{"formula": "clean (111) surface of copper", "case": "Si atom (bonded to 2 H, and to 2 Cu of the surface) of intact adsorbed SiH2I2, adsorbed at a surface density of 1.14 × 10¹⁴ per cm²", "xc": "r²SCAN ΔSCF on r²SCAN+rVV10 geometries", "remark": "not checked against measurements; partly dissociated, with a bond stretched by over 18%; at best metastable, as a reacted form is lower", "core-level Si 2p3/2 binding-energy shift (relative to Si bonded to 2 H and 2 I in gaseous SiH2I2, after adding the adsorbate-free surface's work function) [eV]": -3.01, "initial-state part of the Si 2p3/2 shift (relative to Si bonded to 2 H and 2 I in gaseous SiH2I2, after adding the adsorbate-free surface's work function) [eV]": -0.34, "final-state (screening) part of the Si 2p3/2 shift (relative to Si bonded to 2 H and 2 I in gaseous SiH2I2, after adding the adsorbate-free surface's work function) [eV]": -2.67}